First-principles data

With DFT-HSE06, we obtain for AuCu2Mg (space group F222) a near-Fermi-level density of states (DOS, window half-width ≈ 0.4 eV) of 0.245 states/eV per atom.
With DFT-PBEsol, we obtain for Rh5Sc4Zr (space group P4/mmm) a near-Fermi-level density of states (DOS, window half-width ≈ 0.4 eV) of 0.569 states/eV per atom.
With DFT-HSE06, we obtain for a neutral Y interstitial in YIrZn (space group P31m) (27-atom cell) (remark: doubtful: a label or description may not fit the structure that was computed) a near-Fermi-level density of states (DOS, window half-width ≈ 0.4 eV) of 0.439 states/eV per atom.
With r²SCAN+D3(BJ), we obtain for the point defect Na_Ta (site 1 of 2) in 4Hc-Se2Ta (1/12 substitution) (remark: doubtful: a label or description may not fit the structure that was computed) a near-Fermi-level density of states (DOS, window half-width ≈ 0.4 eV) of 0.547 states/eV per atom.
Calculations on the point defect Mg_Al in B20 AlPt (6.25% Mg doping) with r²SCAN+SOC yield a near-Fermi-level density of states (DOS, window half-width ≈ 0.4 eV) of 0.260 states/eV per atom.
Calculations on the neutral point defect V_Mg (8-fold site) in AgMg4Y5 (space group P4/mmm) (periodic cell with 40 atoms) with DFT-r2SCAN yield a near-Fermi-level density of states (DOS, window half-width ≈ 0.4 eV) of 0.963 states/eV per atom.
Calculations on IrO4Ti (space group Pmn21) with EV93 yield a near-Fermi-level density of states (DOS, window half-width ≈ 0.4 eV) of 0.323 states/eV per atom.
With DFT-PBEsol, we obtain for Al8Mo2Ti (space group Cm) a near-Fermi-level density of states (DOS, window half-width ≈ 0.4 eV) of 0.450 states/eV per atom.
With HISS, we obtain for the point defect As_P (site 3 of 3) in AgLa2P4Pd3 (space group P-4m2) (25% As doping) a near-Fermi-level density of states (DOS, window half-width ≈ 0.4 eV) of 0.247 states/eV per atom.
Calculations on the neutral point defect V_Hf (site 3 of 3) in C3Hf3N2Zr2 (space group P1) (periodic cell with 30 atoms) with DFT-r2SCAN yield a near-Fermi-level density of states (DOS, window half-width ≈ 0.4 eV) of 0.151 states/eV per atom.
With DFT-HSE06, we obtain for a neutral Cu vacancy in ZrCuSn (space group P63mc) (36-atom cell) a near-Fermi-level density of states (DOS, window half-width ≈ 0.4 eV) of 0.300 states/eV per atom.
With DFT-r2SCAN, we obtain for the point defect Pb_As in AsCu3S4 (space group P-43m) (1/4 substitution) a near-Fermi-level density of states (DOS, window half-width ≈ 0.4 eV) of 0.394 states/eV per atom.
Calculations on CCo (space group Fm-3m) with DFT-HSE06 yield a near-Fermi-level density of states (DOS, window half-width ≈ 0.4 eV) of 0.494 states/eV per atom.
With DFT-HSE06, we obtain for Au2Pd2Ti3Zr5 (space group Imm2) a near-Fermi-level density of states (DOS, window half-width ≈ 0.4 eV) of 0.508 states/eV per atom and a ΔH_mix relative to Zr4PdAu (P4/mmm) and Ti4PdAu (P4/mmm) of 41.21 meV/atom.
With DFT-r2SCAN, we obtain for In3O2Sc9 (space group P-3m1) a near-Fermi-level density of states (DOS, window half-width ≈ 0.4 eV) of 0.887 states/eV per atom.
Calculations on RhRu2Ta (space group P4/mmm) with DFT-r2SCAN yield a near-Fermi-level density of states (DOS, window half-width ≈ 0.4 eV) of 0.903 states/eV per atom.
With DFT-HSE06, we obtain for the neutral point defect H_i in BCaPt3 (space group P-6m2) (periodic cell with 30 atoms) a near-Fermi-level density of states (DOS, window half-width ≈ 0.4 eV) of 0.168 states/eV per atom.
Calculations on the neutral point defect O_i in O8Rb (space group P4/mmm) (periodic cell with 36 atoms) with rVV10 yield a near-Fermi-level density of states (DOS, window half-width ≈ 0.4 eV) of 0.649 states/eV per atom.
Calculations on Te substituting for I (site 2 of 3) in La6Ge3I5 (space group P-1) (1 in 10) with HISS yield a near-Fermi-level density of states (DOS, window half-width ≈ 0.4 eV) of 0.149 states/eV per atom.
With DFT-r2SCAN, we obtain for BaAg2VSe3S (space group P1) a near-Fermi-level density of states (DOS, window half-width ≈ 0.4 eV) of 0.217 states/eV per atom, a spin polarization around the Fermi energy of 82.63 % and a maximum site-projected spin moment of 1.169 μ_B.
Calculations on the point defect W_Ta in C5Si3TaTi (space group P3m1) (1/4 substitution) with DFT-r2SCAN yield a near-Fermi-level density of states (DOS, window half-width ≈ 0.4 eV) of 0.173 states/eV per atom.
With DFT-HSE06, we obtain for the neutral point defect Ti_Al in Al2NTi6 (space group P-3m1) (periodic cell with 27 atoms) a near-Fermi-level density of states (DOS, window half-width ≈ 0.4 eV) of 0.603 states/eV per atom.
With DFT-HSE06, we obtain for the point defect Ti_Hf in B4HfY (space group P-3m1) (1/9 substitution) a near-Fermi-level density of states (DOS, window half-width ≈ 0.4 eV) of 0.192 states/eV per atom.
Calculations on the point defect Mo_Hf (14-fold site) in CoHf6P2 (space group P31m) (1/18 substitution) with DFT (LDA) yield a near-Fermi-level density of states (DOS, window half-width ≈ 0.4 eV) of 0.716 states/eV per atom.
With DFT-r2SCAN, we obtain for the neutral point defect O_i in Ir4Rh5 (space group I4/mmm) (periodic cell with 27 atoms) a near-Fermi-level density of states (DOS, window half-width ≈ 0.4 eV) of 1.195 states/eV per atom.
Calculations on Li substituting for Mg in Mg2Pt9Ag (space group P4/mmm) (1 in 4) with SOGGA11 yield a near-Fermi-level density of states (DOS, window half-width ≈ 0.4 eV) of 0.764 states/eV per atom.
Calculations on the neutral point defect V_Pt (next to 4 Ga and 8 Pt) in GaNbPt6 (space group P4/mmm) (periodic cell with 32 atoms) with MS-B86bl yield a near-Fermi-level density of states (DOS, window half-width ≈ 0.4 eV) of 0.442 states/eV per atom.
Calculations on NiSn2Y6 (space group P-62m) with TM yield a near-Fermi-level density of states (DOS, window half-width ≈ 0.4 eV) of 1.332 states/eV per atom.
With mBEEF, we obtain for the point defect Ag_Cu (site 1 of 2) in Cu3Sr (space group R-3m) (16.7% Ag doping) a near-Fermi-level density of states (DOS, window half-width ≈ 0.4 eV) of 0.365 states/eV per atom.
Calculations on the point defect Mg_Sc in NiScTi (space group P-62m) (1/9 substitution) with DFT-r2SCAN yield a near-Fermi-level density of states (DOS, window half-width ≈ 0.4 eV) of 0.788 states/eV per atom.
Calculations on Rh substituting for Au in Au3Cu (space group Pm-3m) (1 in 24) with r²SCAN+SOC yield a near-Fermi-level density of states (DOS, window half-width ≈ 0.4 eV) of 0.293 states/eV per atom.
Calculations on Co3U (space group C2/m) with DFT-PBEsol yield a near-Fermi-level density of states (DOS, window half-width ≈ 0.4 eV) of 1.606 states/eV per atom.